Calculated properties

Within vdW-DF, Sr2BiSbO6 [R-3] (remark: doubtful) is found to have a harmonic mean of the directional hole effective masses of 1.880 m₀. Within DFT-r2SCAN, Be$_{2}$Si$_{2}$P$_{3}$Bi [C2, monoclinic] is found to have a harmonic mean of the directional hole effective masses of 0.316 m₀. ZnVO$_{3}$ [Cmcm, orthorhombic] was studied in DFT (LDA), where its harmonic mean of the directional hole effective masses equals 7.482 m₀ and its maximum local spin moment equals 0.970 μ_B. Within DFT-PBEsol, Hf2GePtS8 [C2/m] is found to have a harmonic mean of the directional hole effective masses of 0.553 m₀, a G$_{Hill}$ of 29.21 GPa, an E$_{Hill}$ of 71.93 GPa, a Voigt-Reuss-Hill Poisson ratio ν$_{VRH}$ of 0.231 and a longitudinal sound speed in the polycrystalline material of 3.762 km s⁻¹.